Simulation summary

Formula  Symmetry  Case  Method  Remark  Result
A15 vanadium-gallium  -  -  DFT-PBE  -  D(E) averaged from about 0.2 eV below to about 0.2 eV above EF 1.803 states/eV per atom
SnZrGe2Si2N8  Pm  -  DFT-PBE  -  calculated bandgap energy 1.82 eV
NaLiBa2Pd2H6  P-3m1  -  PBE+SOC  -  formation energy per atom -0.53 eV atom⁻¹
Be2LaN2Cl  P-6m2  -  DFT-PBE  -  ρ 4.716 g/cm3; mean NN distance 2.063 Å; lattice constant a 3.214 Å; unit cell dimension c 8.678 Å; average distance from the La site to its 6 nearest neighbors 2.504 Å
Pb2SnTiS6  Pmm2  -  rVV10  -  formation energy per atom -0.73 eV atom⁻¹
low quartz (silicon dioxide)  -  -  DFT-PBEsol  doubtful  hole conductivity effective mass (directional harmonic mean) 3.267 m0
MgZnO2  Pmc21  -  MACE-MPA-0 (machine-learned potential)  -  bulk modulus K 125 GPa
Li2GaAlO4  C2/m  +1.5% biaxial strain in the (010) plane  DFT-PBEsol  -  me* 0.46 m0